Simulation summary

GaInAs$_{2}$ (Cm) (+0.75% biaxial strain in the (001) plane) was studied in MACE-MPA-0 (machine-learned potential), where its energy relative to the unstrained cell equals 0.797 meV/atom and its mean in-plane stress, positive in tension equals 0.632 GPa.
Within HISS, Pb$_{2}$SeTe (P4/nmm) (+2.4% biaxial strain in the (001) plane) (remark: doubtful) is found to have an energy relative to the unstrained cell of 13.59 meV/atom.